Calculated properties

CdI2-type HfS2 by DFT (LDA) => electron band mass 0.56 m_0